Calculated properties

| Crystal | System | Method | Shortest Sc–Cl bond distance [Å] | Longest Sc–Cl bond distance [Å] | Shortest Sc–OH2 bond length [Å] | Largest Sc–Ow bond distance [Å] |
|---|---|---|---|---|---|---|
| monocation [ScCl2(H2O)5]⁺ in water solution | seven-coordinate pentagonal bipyramid, singlet spin state | B3LYP-D4/C-PCM with no outer waters | 2.413 | 2.529 | 2.198 | 2.305 |